Formula, Symmetry, Theory, Result
Ga3Fe2Mn4, "P-3m1, #164", r2SCAN, mean Bader charge (Mn) 0.32 e; mean Bader charge (Fe) -0.08 e; mean Bader charge (Ga) -0.37 e
In12Ga2Sn5, C2/m, r2SCAN, mean Bader charge (In) 0.11 e; mean Bader charge (Ga) -0.26 e; mean Bader charge (Sn) -0.15 e
La2Pd4SnSb3, P-4m2, r2SCAN, mean Bader charge (La) 1.61 e; mean Bader charge (Pd) -0.75 e; mean Bader charge (Sn) 0.22 e; mean Bader charge (Sb) -0.15 e
Hf3InF15, "R-3c, #167", r2SCAN, mean Bader charge (In) 2.26 e; mean Bader charge (Hf) 2.98 e; mean Bader charge (F) -0.75 e
MgCdIn4S8, R3m, r2SCAN, mean Bader charge (Mg) 1.70 e; mean Bader charge (Cd) 0.96 e; mean Bader charge (In) 1.45 e; mean Bader charge (S) -1.06 e
CuCoTi, "Cmcm, #63", r2SCAN, mean Bader charge (Ti) 1.35 e; mean Bader charge (Co) -0.97 e; mean Bader charge (Cu) -0.38 e
LaTlNa2Br6, "R3, #146", r2SCAN+rVV10, mean Bader charge (Na) 0.88 e; mean Bader charge (Tl) 0.71 e; mean Bader charge (La) 2.02 e; mean Bader charge (Br) -0.75 e
C6H5ClN6, "Pc, #7", r2SCAN+rVV10, mean Bader charge (C) 0.94 e; mean Bader charge (H) 0.27 e; mean Bader charge (N) -1.13 e; mean Bader charge (Cl) -0.23 e
Co2Pt, C2/m, r2SCAN, mean Bader charge (Co) 0.39 e; mean Bader charge (Pt) -0.78 e
TiH2Te2, C2/m, r2SCAN+rVV10, mean Bader charge (Ti) 1.49 e; mean Bader charge (H) -0.01 e; mean Bader charge (Te) -0.74 e
Al3Ga2Ag8, "C2/m, #12", r2SCAN, mean Bader charge (Ag) -0.40 e; mean Bader charge (Ga) 0.08 e; mean Bader charge (Al) 1.02 e
WRh2Pt, Ama2, r2SCAN, mean Bader charge (W) 1.22 e; mean Bader charge (Rh) -0.29 e; mean Bader charge (Pt) -0.65 e
Ba4Ge3S9Cl2, "P6_3, #173", r2SCAN+rVV10, mean Bader charge (Ba) 1.56 e; mean Bader charge (Ge) 1.40 e; mean Bader charge (S) -0.98 e; mean Bader charge (Cl) -0.81 e
SnF4, I41/amd, r2SCAN, mean Bader charge (Sn) 2.85 e; mean Bader charge (F) -0.71 e
BiPd12Mg3, "P4/mmm, #123", r2SCAN, mean Bader charge (Mg) 1.62 e; mean Bader charge (Pd) -0.47 e; mean Bader charge (Bi) 0.73 e
Rb5LiNiSi2O8, C2/c, r2SCAN+U, mean Bader charge (Rb) 0.86 e; mean Bader charge (Li) 0.88 e; mean Bader charge (Ni) 0.96 e; mean Bader charge (Si) 3.27 e; mean Bader charge (O) -1.58 e
Ti2CrTl2S6, "P-1, #2", r2SCAN, mean Bader charge (Tl) 0.66 e; mean Bader charge (Cr) 1.41 e; mean Bader charge (Ti) 1.81 e; mean Bader charge (S) -1.06 e
ZrAgTlCl6, "P-31c, #163", r2SCAN+rVV10, mean Bader charge (Tl) 0.80 e; mean Bader charge (Ag) 0.65 e; mean Bader charge (Zr) 2.46 e; mean Bader charge (Cl) -0.65 e
Ti3Cu4Si6, I4/mmm, r2SCAN, mean Bader charge (Ti) 1.33 e; mean Bader charge (Cu) -0.27 e; mean Bader charge (Si) -0.49 e
Pd3MgCa2Sb4, "P-4m2, #115", r2SCAN, mean Bader charge (Ca) 1.46 e; mean Bader charge (Mg) 1.59 e; mean Bader charge (Pd) -0.78 e; mean Bader charge (Sb) -0.55 e
CrMoW2V, "P2_1/m, #11", r2SCAN, mean Bader charge (V) 0.75 e; mean Bader charge (W) -0.31 e; mean Bader charge (Mo) -0.29 e; mean Bader charge (Cr) 0.15 e
LiGd2RhO6, P21/c, r2SCAN, mean Bader charge (Li) 0.90 e; mean Bader charge (Gd) 2.18 e; mean Bader charge (Rh) 1.75 e; mean Bader charge (O) -1.17 e
Ta4AlGeC2, P-6m2, r2SCAN, mean Bader charge (Ta) 1.27 e; mean Bader charge (Al) -0.15 e; mean Bader charge (Ge) -0.95 e; mean Bader charge (C) -2.00 e
WCaB3, "P2_1/m, #11", r2SCAN, mean Bader charge (Ca) 1.23 e; mean Bader charge (W) 0.85 e; mean Bader charge (B) -0.69 e